Simulation summary

We ran DFT (r2SCAN) on zinc sulfide in P6_3mc (wurtzite, uniaxial tension along [0001], all other stress components relaxed) and found that its lowest phonon frequency (over a small supercell's wavevectors without the translations, negative if imaginary, at 12.5% tensile strain) is 1.74 THz.
We ran DFT (r2SCAN) on platinum in Fm-3m (fully relaxed (110)[1-10] shear deformation) (remark: a lower, probably false magnetic state was set aside; past the first instability in r2SCAN) and found that its lowest phonon frequency (over a small supercell's wavevectors without the translations, negative if imaginary, at 7% shear strain) is 1.67 THz, its lowest phonon frequency (over a small supercell's wavevectors without the translations, negative if imaginary, at 14% shear strain) is 0.50 THz and its lowest phonon frequency (over a small supercell's wavevectors without the translations, negative if imaginary, at 19.2% shear strain) is -0.89 THz.